DFT results

Formula & Symmetry & System & Method & Remark & Result \\
\hline
monoclinic ZrO2 & P21/c & Mo on Zr's site, net spin 2 μB at charge 0 and 3 μB at charge -1 & HSE & the host also self-traps holes; from an extrapolated curve; such barriers missed their lab check, and real ones can be far lower & ΔE$_{b}$ for hole capture, q = -1 (classical, from potential energy curves along the configuration coordinate) 2.01 eV \\
β-N$_{4}$Si$_{3}$ & - & As$_{N}$ center, 3-fold Si-coordinated N site, mean distance 1.73 Å, total magnetic moment 1 μB for q = +1 and 0 μB for q = 0, metastable configuration for q = 0 & r²SCAN & one charge is never the lowest (negative U); such barriers missed their lab check, and real ones can be far lower & height of the crossing point above the initial-state minimum in the configuration coordinate diagram, electron capture at q = +1 1.83 eV; electron capture barrier from Marcus theory (initial charge state +1) 2.01 eV; ΔE$_{b}$ for hole capture, q = 0 (classical, from potential energy curves along the configuration coordinate) 0.46 eV; Marcus activation energy for hole capture by the defect in charge state 0 0.35 eV \\